Calculated properties

Cu2MgBaP2 [No. 164] | HSE06 | lowest optical phonon frequency at Γ (imaginary shown as negative) 74.13 cm⁻¹
L12 GaNi3 | PBEsol | magnetic moment 0.2 Bohr magnetons per atom [experimental value: GaNi3 (Pm-3m): saturation moment per atom 0.029 μB (doped with 0.1 at.% Fe; printed per Fe atom, magnetization)]
In2Ti6O [No. 164] | HISS | lowest optical phonon frequency at Γ (imaginary shown as negative) 121.5 cm⁻¹
Sc3Ru3BP2 [P-62m] | r²SCAN | N(E) within ~0.2 eV of EF 0.186 states/eV per atom